DFT results

Formula & Symmetry & System & Theory & Result \\
\hline
AgCrP2S6 & P2/c & - & r2SCAN+rVV10 & lattice vibrational free energy at 50 K 48 meV atom⁻¹; lattice vibrational free energy at 100 K 45 meV atom⁻¹; lattice vibrational free energy at 200 K 30 meV atom⁻¹; lattice vibrational free energy at 298 K 6 meV atom⁻¹; lattice vibrational free energy at 600 K -107 meV atom⁻¹; lattice vibrational free energy at 1000 K -315 meV atom⁻¹ \\
CaZn2F6 & P-31m & electrons & r2SCAN with spin–orbit coupling & thermopower S with 1e+18 carriers/cm³ at 300 K -416 uV/K; thermopower S with 1e+19 carriers/cm³ at 300 K -224 uV/K; thermopower S with 1e+20 carriers/cm³ at 300 K -74 uV/K \\